DFT results

formula & case & method & remark & log10 of the prefactor of the reaction from the adsorbed state in s⁻¹ (250 °C) \\
\hline
amorphous SiO2 with 4.1 OH per nm² & reaction O-H* + Hf(NEtMe)4 → O-Hf(NEtMe)3* + HNEtMe (Hf(NEtMe)4 = tetrakis(ethylmethylamido)hafnium) at a full inhibitor layer of trimethoxy(propyl)silane (bound by Si(nPr)(OMe)3 + H* → SiC5H13O2* + CH4O; 2.8 per nm²), 1.45 nm² cell, gas at 10 Pa & transition-state theory on r2SCAN+rVV10 & not checked against measurements; from a constrained structure, not a true saddle; one patch of a glass that a learned potential made; the slab has a lower form; with estimated vibrations & 8.7 \\